DFT results

At the r2SCAN+rVV10 level, La-doped wurtzite AlN with La on 16.7% of cation sites ((0001)-oriented film at +3% biaxial strain, single Al40La8N48 special quasirandom structure) shows an average effective coordination number of Al of 3.9, an average length of bonds to Al of 1.940 Å, an average effective coordination number of La of 4.2, an average length of bonds to La of 2.373 Å, an average effective coordination number of N of 3.5 and an average length of bonds to N of 1.952 Å.
According to r2SCAN+rVV10, zinc blende AlN with Ca on 16.7% of the cation sites and Hf on 16.7% of the cation sites (stress-free, one quasi-random Al32Ca8Hf8N48 cell) has an average effective coordination number of Al of 3.9, an average length of bonds to Al of 1.912 Å, an average effective coordination number of Hf of 4.0, an average length of bonds to Hf of 2.049 Å, an average effective coordination number of Ca of 4.0 and an average length of bonds to Ca of 2.282 Å.
According to r2SCAN+rVV10, Mg and V co-doped wurtzite AlN (25% and 12.5% of cation sites, respectively) (σ = 0, single SQS configuration, Al30Mg12V6N48) has an average effective coordination number of Al of 3.8, an average length of bonds to Al of 1.890 Å, an average effective coordination number of V of 3.9, an average length of bonds to V of 1.821 Å, an average effective coordination number of Mg of 3.9 and an average length of bonds to Mg of 2.029 Å.
According to r2SCAN+rVV10, Sc-doped layered hexagonal AlN (25% of cation sites, layers held flat) (σ = 0, single SQS configuration, Al36Sc12N48) has an average effective coordination number of Al of 4.6, an average length of bonds to Al of 1.967 Å, an average effective coordination number of Sc of 4.9, an average length of bonds to Sc of 2.103 Å, an average effective coordination number of N of 4.6 and an average length of bonds to N of 1.995 Å.
At the r2SCAN+rVV10 level, hexagonal wurtzite Al0.75Sc0.25N with a cation-site Hf fraction of 4.17% and an anion-site C fraction of 4.17% (σ = 0, single SQS configuration, Al34Sc12Hf2C2N46) shows an average effective coordination number of Al of 4.0, an average length of bonds to Al of 1.909 Å, an average effective coordination number of Sc of 4.0, an average length of bonds to Sc of 2.082 Å, an average effective coordination number of Hf of 4.0 and an average length of bonds to Hf of 2.062 Å.
At the r2SCAN+rVV10 level, wurtzite-structure AlN with 6.25% cation-site occupancy by silicon and 2.08% charge-compensating metal-site vacancies ((0001)-oriented film at 0% biaxial strain, single Al44Si3N48 special quasirandom structure) shows an average effective coordination number of Al of 4.0, an average length of bonds to Al of 1.885 Å, an average effective coordination number of Si of 3.9, an average length of bonds to Si of 1.764 Å, an average effective coordination number of N of 3.9 and an average length of bonds to N of 1.875 Å.
According to r2SCAN+rVV10, Sc-doped layered hexagonal AlN (16.7% of cation sites, layers held flat) (pinned to the wurtzite polymorph's (0001) surface mesh, biaxial in-plane strain of +3%, cation disorder from a single Al40Sc8N48 SQS) has an average effective coordination number of Al of 4.2, an average length of bonds to Al of 1.914 Å, an average effective coordination number of Sc of 4.7, an average length of bonds to Sc of 2.067 Å, an average effective coordination number of N of 4.2 and an average length of bonds to N of 1.934 Å.
According to r2SCAN+rVV10, In-doped wurtzite AlN with In on 8.33% of cation sites ((0001)-oriented film at -3% biaxial strain, single Al44In4N48 special quasirandom structure) has an average effective coordination number of Al of 4.0, an average length of bonds to Al of 1.866 Å, an average effective coordination number of In of 4.0, an average length of bonds to In of 2.077 Å, an average effective coordination number of N of 3.9 and an average length of bonds to N of 1.874 Å.
At the r2SCAN+rVV10 level, Ca-doped Al0.67Sc0.33N in the planar-constrained layered hexagonal phase (6.25% cation substitution, compensating vacancies at 2.08% of N sites) (σ = 0, single SQS configuration, Al29Sc16Ca3N47) shows an average effective coordination number of Al of 4.4, an average length of bonds to Al of 1.974 Å, an average effective coordination number of Sc of 4.7, an average length of bonds to Sc of 2.116 Å, an average effective coordination number of Ca of 4.4 and an average length of bonds to Ca of 2.275 Å.
According to r2SCAN+rVV10, Y-doped wurtzite Al0.75Sc0.25N with Y on 8.33% of cation sites ((0001)-oriented film at +1% biaxial strain, single Al32Sc12Y4N48 special quasirandom structure) has an average effective coordination number of Al of 4.0, an average length of bonds to Al of 1.917 Å, an average effective coordination number of Y of 4.1, an average length of bonds to Y of 2.216 Å, an average effective coordination number of Sc of 4.0 and an average length of bonds to Sc of 2.095 Å.
At the r2SCAN+rVV10 level, Y-doped wurtzite AlN with Y on 33.3% of cation sites ((0001)-oriented film at +3% biaxial strain, single Al32Y16N48 special quasirandom structure) shows an average effective coordination number of Al of 3.9, an average length of bonds to Al of 1.944 Å, an average effective coordination number of Y of 4.3, an average length of bonds to Y of 2.263 Å, an average effective coordination number of N of 3.4 and an average length of bonds to N of 1.994 Å.
According to r2SCAN+rVV10, B1-phase Al0.67Sc0.33N with Ga occupying 8.33% of cation sites (σ = 0, single SQS configuration, Al28Sc16Ga4N48) has an average effective coordination number of Al of 5.9, an average length of bonds to Al of 2.071 Å, an average effective coordination number of Sc of 5.9, an average length of bonds to Sc of 2.165 Å, an average effective coordination number of Ga of 5.8 and an average length of bonds to Ga of 2.108 Å.
At the r2SCAN+rVV10 level, tetragonal Hf0.5Zr0.5O2 in P42/nmc with Al at 6.25% of the cation sites, compensating O vacancies at 1.56% and non-compensating O vacancies at 1.56% of the O sites (σ = 0, single SQS configuration, Hf15Zr15Al2O62) shows an average effective coordination number of Al of 4.0, an average length of bonds to Al of 1.822 Å, an average effective coordination number of Hf of 6.4, an average length of bonds to Hf of 2.123 Å, an average effective coordination number of Zr of 6.4 and an average length of bonds to Zr of 2.148 Å.
At the r2SCAN+rVV10 level, wurtzite AlN with Ca on 8.33% of the cation sites and Ti on 8.33% of the cation sites ((0001) film at -3% biaxial strain, one quasi-random Al40Ca4Ti4N48 cell) shows an average effective coordination number of Al of 3.9, an average length of bonds to Al of 1.871 Å, an average effective coordination number of Ca of 4.0, an average length of bonds to Ca of 2.211 Å, an average effective coordination number of Ti of 4.0 and an average length of bonds to Ti of 1.915 Å.
At the r2SCAN+rVV10 level, rocksalt-structured AlN with 4.17% of its cation sites taken by Mg and 4.17% by Si (σ = 0, single SQS configuration, Al44Mg2Si2N48) shows an average effective coordination number of Al of 6.0, an average length of bonds to Al of 2.017 Å, an average effective coordination number of Si of 6.0, an average length of bonds to Si of 1.937 Å, an average effective coordination number of Mg of 6.0 and an average length of bonds to Mg of 2.099 Å.
At the r2SCAN+rVV10 level, Si-doped rocksalt Al0.75Sc0.25N with Si on 12.5% of cation sites and charge-compensating cation vacancies on 4.17% (σ = 0, single SQS configuration, Al28Sc12Si6N48) shows an average effective coordination number of Al of 5.7, an average length of bonds to Al of 2.040 Å, an average effective coordination number of Sc of 5.8, an average length of bonds to Sc of 2.155 Å, an average effective coordination number of Si of 5.2 and an average length of bonds to Si of 1.902 Å.